Calculated properties

## TiSi4C5 (I-4), +1.2% biaxial strain in the (001) plane
DFT-PBEsol results
calculated min. direct gap: 1.952 eV

## LaZrN2I (P21/m, no. 11), under 2 GPa
r2SCANh results
calculated min. direct gap: 3.075 eV